Simulation summary

We ran PBEsol on rescaled r2SCAN geometries on a free-standing 3.07 nm thick (111) film of CoSi2 [Fm-3m] (30 atomic layers, both faces Si-terminated and cut 0.77 Å above the next Co layer, with 8.2 N atoms/nm² adsorbed in an ordered layer on the top face) (remark: this method missed its lab check on elements' work functions) and found that its mean work function φ (upper and lower surfaces) is 5.34 eV.

When an isolated 0.8 nm thick (110) slab of cubic CoAl [Pm-3m, No. 221] (4 atomic layers, with 8.9 Cl atoms/nm² adsorbed in an ordered layer on the top face) is calculated with r2SCAN on rescaled PBEsol geometries (remark: this method missed its lab check on elements' work functions), the mean work function φ (upper and lower surfaces) is 4.97 eV.

When a freestanding [001]-oriented nanowire, 0.42 nm in diameter, of orthorhombic IrSi [Pnma, No. 62] (6 atoms per repeat, as Ir3Si3) is calculated with PBEsol on rescaled r2SCAN geometries (remark: this method missed its lab check on elements' work functions; partly reconstructed from the ideal cut; counted from a Fermi level inside its gap), the workfunction ϕ is 4.81 eV.

When a coherent epitaxial Ir film on Cu(100) (2 monolayers) is calculated with r2SCAN+rVV10, the electronic work function (EWF) is 6.08 eV, the minimum first-layer–substrate Cu distance is 2.67 Å, the QTAIM (Bader) charge per atom of the first layer is -0.11 e, the top-layer spin magnetic moment per atom (Hirshfeld, absolute value) is 0.00 Bohr magnetons and the surface-layer d-band centre with respect to the Fermi level is -2.51 eV.

When an isolated 1.78 nm thick (111) slab of cubic Ir [Fm-3m, No. 225] (8 atomic layers) is calculated with PBEsol on rescaled r2SCAN geometries (remark: this method missed its lab check on elements' work functions), the workfunction ϕ is 5.62 eV.

We ran r2SCAN+rVV10 on a coherent epitaxial Os film on Mo(110) (2 monolayers) and found that its electronic work function (EWF) is 5.22 eV, its minimum first-layer–substrate Mo distance is 2.69 Å, its QTAIM (Bader) charge per atom of the first layer is -0.20 e, its top-layer spin magnetic moment per atom (Hirshfeld, absolute value) is 0.00 Bohr magnetons and its surface-layer d-band centre with respect to the Fermi level is -1.73 eV.

We ran DFT (r2SCAN) on a free-standing 1.1 nm thick (11-20) film of Os [P63/mmc] (8 atomic layers) (remark: this method missed its lab check on elements' work functions; the relaxation wasn't fully converged; magnetic here, unlike the bulk, perhaps spuriously) and found that its workfunction ϕ is 4.79 eV.

When an isolated 1.17 nm thick (010) slab of orthorhombic NiSi [Pnma, No. 62] (7 atomic layers, with 3.5 O atoms/nm² adsorbed in an ordered layer on the top face) is calculated with DFT (r2SCAN) (remark: this method missed its lab check on elements' work functions), the mean work function φ (upper and lower surfaces) is 4.93 eV.

When pseudomorphic Fe on V(100) (2 monolayers) is calculated with r2SCAN+rVV10 (remark: the program warned about an electronic state; the slab's magnetism may be an artefact), the electronic work function (EWF) is 3.58 eV, the minimum first-layer–substrate V distance is 2.53 Å, the QTAIM (Bader) charge per atom of the first layer is -0.50 e, the top-layer spin magnetic moment per atom (Hirshfeld, absolute value) is 3.21 Bohr magnetons and the surface-layer d-band centre with respect to the Fermi level is -1.57 eV.

We ran RPBE//r2SCAN+rVV10 on Ru(0001) precovered with 1/4 ML O in hcp hollow sites (2×2) after adsorption of 15.9 Cl atoms per nm² (1.01 nm² cell) (remark: a rebuilt layer, which a real surface needn't reach; r2SCAN+rVV10 missed its lab check on level shifts) and found that its vacuum level relative to the Fermi level is 5.68 eV and its work-function difference, modified minus unmodified surface is 0.68 eV.

When pseudomorphic Fe on graphene (3 monolayers) is calculated with r2SCAN+rVV10, the electronic work function (EWF) is 5.32 eV, the minimum first-layer–substrate C distance is 2.15 Å, the QTAIM (Bader) charge per atom of the first layer is 0.18 e, the top-layer spin magnetic moment per atom (Hirshfeld, absolute value) is 2.78 Bohr magnetons and the surface-layer d-band centre with respect to the Fermi level is -1.07 eV.

When a layer of Rh adatoms on the Rh(211) surface (1.07 nm² cell) is calculated with rev-vdW-DF2, the eΦ at an adsorbate coverage of 16.9 per nm² is 5.16 eV and the average Bader charge per adsorbate at a coverage of 16.9 nm⁻² is -0.03 e.

When a free-standing 0.92 nm diameter [100] nanowire of Cu [Fm-3m] (21 atoms per repeat) is calculated with RPBE on rescaled r2SCAN geometries (remark: this method missed its lab check on elements' work functions), the workfunction ϕ is 4.08 eV.

We ran RPBE on rescaled r2SCAN geometries on a freestanding [110]-oriented nanowire, 0.66 nm in diameter, of cubic Al [Fm-3m, No. 225] (6 atoms per repeat) (remark: this method missed its lab check on elements' work functions) and found that its workfunction ϕ is 4.29 eV.

When a free-standing 0.49 nm thick (11-20) film of MoP [P-6m2] (3 atomic layers) is calculated with DFT (r2SCAN) (remark: this method missed its lab check on elements' work functions), the workfunction ϕ is 4.80 eV.

We ran r2SCAN+rVV10 on F-covered W(110) at a coverage of 4.7 F atoms/nm², starting from the clean surface (0.85 nm² cell) (remark: this method missed its lab check on level shifts) and found that its vacuum level relative to the Fermi level is 5.02 eV and its work-function difference, modified minus unmodified surface is 0.09 eV.

When atomic N adlayer on Co/Si-terminated CoSi(100) (1.17 nm² cell) is calculated with rev-vdW-DF2 (remark: the surface itself rearranges; at best metastable in rev-vdW-DF2; lies above a mixture of thinner and denser layers in rev-vdW-DF2; may be far too high, as forms that rebuild the surface were set aside), the eΦ at an adsorbate coverage of 10.2 per nm² is 5.02 eV, the average Bader charge per adsorbate at a coverage of 10.2 nm⁻² is -1.81 e, the eΦ at an adsorbate coverage of 11.9 per nm² is 5.27 eV and the average Bader charge per adsorbate at a coverage of 11.9 nm⁻² is -1.80 e.

When a coherent epitaxial Co film on Pt(111) (1 monolayer) is calculated with r2SCAN+rVV10 (remark: the slab's magnetism may be an artefact), the electronic work function (EWF) is 4.70 eV, the minimum first-layer–substrate Pt distance is 2.55 Å, the QTAIM (Bader) charge per atom of the first layer is 0.27 e, the top-layer spin magnetic moment per atom (Hirshfeld, absolute value) is 2.14 Bohr magnetons and the surface-layer d-band centre with respect to the Fermi level is -1.70 eV.

We ran r2SCAN+rVV10 on pseudomorphic Ni on Rh(100) (3 monolayers) and found that its electronic work function (EWF) is 4.77 eV, its minimum first-layer–substrate Rh distance is 2.56 Å, its QTAIM (Bader) charge per atom of the first layer is 0.09 e, its top-layer spin magnetic moment per atom (Hirshfeld, absolute value) is 0.85 Bohr magnetons and its surface-layer d-band centre with respect to the Fermi level is -1.59 eV.

We ran r2SCAN on rescaled PBEsol geometries on a free-standing 0.85 nm diameter [0001] nanowire of Co [P63/mmc] (22 atoms per repeat) (remark: this method missed its lab check on elements' work functions) and found that its workfunction ϕ is 4.48 eV.

We ran rev-vdW-DF2 on the Si-terminated (210) surface of TiSi (indexed with b < c < a) with a layer of adsorbed Br atoms (0.97 nm² cell) (remark: at best metastable in rev-vdW-DF2; may be far too high, as forms that rebuild the surface were set aside) and found that its eΦ at an adsorbate coverage of 12.3 per nm² is 5.78 eV and its average Bader charge per adsorbate at a coverage of 12.3 nm⁻² is -0.39 e.

We ran r2SCAN+rVV10 on a full inhibitor layer of pivalic acid (bound by tBuCOOH → C5H9O2* + ½ H2) on bare TiN(100) (1.78 nm² cell, 3.9 molecules per nm²) (remark: its electronic state is in doubt) and found that its electronic work function (eWF) is 3.09 eV.

When H-adsorbed NiAl(110) (θ = 13.0 H/nm², initially adsorbate-free surface) (0.92 nm² cell) is calculated with rev-vdW-DF2//r2SCAN+rVV10 (remark: r2SCAN+rVV10 missed its lab check on level shifts), the vacuum level relative to the Fermi level is 4.60 eV and the work-function difference, modified minus unmodified surface is -0.28 eV.

We ran RPBE on rescaled r2SCAN geometries on an isolated 0.72 nm thick (110) slab of cubic Al3Sc [Pm-3m, No. 221] (5 atomic layers, both faces Al-terminated, with 4.2 N atoms/nm² adsorbed in an ordered layer on the top face) (remark: this method missed its lab check on elements' work functions) and found that its mean work function φ (upper and lower surfaces) is 4.10 eV.

When an atomic F overlayer on Si-terminated RhSi(011) in the MnP structure, with axes b < a < c (1.58 nm² cell) is calculated with rev-vdW-DF2, the eΦ at an adsorbate coverage of 0.6 per nm² is 5.09 eV, the average Bader charge per adsorbate at a coverage of 0.6 nm⁻² is -0.86 e, the eΦ at an adsorbate coverage of 2.5 per nm² is 5.79 eV, the average Bader charge per adsorbate at a coverage of 2.5 nm⁻² is -0.86 e, the eΦ at an adsorbate coverage of 5.1 per nm² is 6.60 eV and the average Bader charge per adsorbate at a coverage of 5.1 nm⁻² is -0.84 e.

When a layer of SiH3 adsorbed on the silicon-terminated (021) face of ZrSi2 (indexed with c < a < b) (0.92 nm² cell) is calculated with rev-vdW-DF2, the eΦ at an adsorbate coverage of 1.1 per nm² is 4.66 eV, the average Bader charge per adsorbate at a coverage of 1.1 nm⁻² is -0.16 e, the eΦ at an adsorbate coverage of 2.2 per nm² is 4.41 eV, the average Bader charge per adsorbate at a coverage of 2.2 nm⁻² is -0.18 e, the eΦ at an adsorbate coverage of 3.3 per nm² is 4.32 eV and the average Bader charge per adsorbate at a coverage of 3.3 nm⁻² is -0.19 e.

When an adlayer of atomic C on Si-terminated HfSi(210) (axes b < c < a) (1.07 nm² cell) is calculated with rev-vdW-DF2 (remark: the surface itself rearranges; lies above a mixture of thinner and denser layers in rev-vdW-DF2), the eΦ at an adsorbate coverage of 9.4 per nm² is 4.55 eV and the average Bader charge per adsorbate at a coverage of 9.4 nm⁻² is -2.17 e.

We ran PBEsol on rescaled r2SCAN geometries on an isolated 0.68 nm thick (100) slab of cubic Mo3Al [Pm-3n, No. 223] (5 atomic layers, both faces Al/Mo-terminated) (remark: this method missed its lab check on elements' work functions) and found that its workfunction ϕ is 4.69 eV.

We ran r2SCAN+rVV10 on a coherent epitaxial Ti film on Pd(110) (3 monolayers) (remark: the program warned about an electronic state; the slab's magnetism may be an artefact) and found that its electronic work function (EWF) is 3.41 eV, its minimum first-layer–substrate Pd distance is 2.61 Å, its QTAIM (Bader) charge per atom of the first layer is 1.04 e, its top-layer spin magnetic moment per atom (Hirshfeld, absolute value) is 0.27 Bohr magnetons and its surface-layer d-band centre with respect to the Fermi level is 1.21 eV.

We ran DFT (r2SCAN) on a freestanding [111]-oriented nanowire, 1.47 nm in diameter, of cubic Au [Fm-3m, No. 225] (69 atoms per repeat) (remark: this method missed its lab check on elements' work functions) and found that its workfunction ϕ is 4.95 eV.

We ran RPBE on rescaled PBEsol geometries on a freestanding [111]-oriented nanowire, 0.58 nm in diameter, of cubic Pt [Fm-3m, No. 225] (12 atoms per repeat) (remark: this method missed its lab check on elements' work functions) and found that its workfunction ϕ is 5.15 eV.

We ran PBEsol on rescaled r2SCAN geometries on a freestanding [110]-oriented nanowire, 0.55 nm in diameter, of cubic RuSi [Pm-3m, No. 221] (8 atoms per repeat, as Ru4Si4) (remark: this method missed its lab check on elements' work functions) and found that its workfunction ϕ is 4.42 eV.